PBE run on Ru₆MoCr (#25), with the lattice vectors of CrMoNi₆ finished: density of electronic states g(E) within roughly 0.2 eV on either side of the Fermi level = 0.797 states/eV per atom
PBEsol run on AlGaAsSb (#160), with the lattice vectors of GaAlPSb finished: m_e* = 0.23 m0